Computed values

Formula; Symmetry; Case; Method; Result
Hf2TiSe4Te2; C2/m; Y substituting for Hf, 1 in 6; r²SCAN+D3(BJ); electronic DOS in a window of about ±0.4 eV centered on the Fermi energy 0.226 states/eV per atom
monoclinic C6 Nb1 Sc3 Ta2; C2/m, monoclinic; -; GGA-PBEsol; "electronic DOS in a window of about ±0.4 eV centered on the Fermi energy 0.163 states/eV per atom; G_Hill 179.7 GPa; Hill-averaged Young's modulus 433.0 GPa; Voigt-Reuss-Hill Poisson ratio ν_VRH 0.205; longitudinal sound speed in the polycrystalline material 7.780 km/s; S-wave velocity of the polycrystalline material 4.739 km/s"